Relaxed structures from a DFT study of the aqueous cleavage of the Si-H bond of Si(SiH3)(SnH3)(OH)-H (a cluster model of SiGeSn) by HF2⁻; 3 further explicit waters

They can include metastable forms and fragments. Learned potentials proposed many of the starting structures.

The reactants' complex (2 F, 15 H, 4 O, 2 Si and 1 Sn atoms, charge -1, singlet), relaxed in B3LYP-D4 in a continuum of water:
24
pbc="F F F"
O -0.207 1.303 -1.438
Si 1.37 1.237 -0.914
Si 2.567 -0.488 -1.972
Sn 1.546 0.914 1.656
H 1.965 2.556 -1.258
F -2.07 -1.32 2.279
F -3.255 -0.097 0.737
O -1.622 -0.92 -1.272
O -2.24 2.39 0.261
O -0.257 -2.467 0.598
H -0.732 0.444 -1.416
H 1.964 -1.806 -1.635
H 2.577 -0.346 -3.454
H 3.973 -0.48 -1.486
H 1.795 -0.738 2.073
H 0.139 1.439 2.49
H 2.883 1.783 2.305
H -2.641 -0.734 1.571
H -2.315 -0.626 -0.637
H -1.067 -1.529 -0.729
H -2.642 1.521 0.481
H -1.5 2.153 -0.333
H 0.614 -2.086 0.795
H -0.847 -2.103 1.296

The products' complex (2 F, 15 H, 4 O, 2 Si and 1 Sn atoms, charge -1, singlet), relaxed in B3LYP-D4 in a continuum of water:
24
pbc="F F F"
O -1.558 -0.845 -0.922
Si -0.722 -1.771 0.12
Si -2.249 -2.937 1.478
Sn 1.13 -0.496 1.424
H -2.823 1.166 1.845
F 0.091 -2.92 -0.738
F -0.438 1.025 -2.085
O 2.036 0.267 -2.457
O 0.134 2.945 -0.408
O 2.786 2.799 -1.398
H 2.664 1.918 -1.816
H -1.528 -3.947 2.296
H -2.928 -1.982 2.392
H -3.277 -3.629 0.654
H 0.634 1.084 1.881
H 1.523 -1.337 2.872
H 2.579 -0.352 0.513
H -1.102 -0.065 -1.411
H 2.237 -0.311 -1.705
H 1.08 0.516 -2.332
H -0.132 2.213 -1.03
H -2.235 1.181 1.363
H 0.192 2.514 0.459
H 1.905 2.966 -0.995

An intermediate (2 F, 15 H, 4 O, 2 Si and 1 Sn atoms, charge -1, singlet), relaxed in B3LYP-D4 in a continuum of water:
24
pbc="F F F"
O -0.235 -1.832 0.133
Si -1.361 -1.063 -0.851
Si -1.44 1.268 -0.904
Sn -2.709 -0.579 1.914
H -2.593 -1.83 -1.123
F 4.722 1.249 0.35
F -0.561 -1.385 -2.323
O 1.947 -0.136 -2.432
O 1.108 -0.23 1.928
O 2.336 1.175 -0.054
H 0.455 -2.317 -0.349
H -0.792 1.865 -2.112
H -0.796 1.866 0.29
H -2.876 1.659 -0.92
H -4.272 0.173 2.325
H -2.968 -2.051 2.887
H -1.767 0.28 3.165
H 1.087 -0.59 -2.518
H 2.145 0.68 -0.89
H 1.956 0.515 -3.151
H 0.605 -0.859 1.36
H 0.417 0.248 2.416
H 3.721 1.206 0.181
H 1.869 0.691 0.676
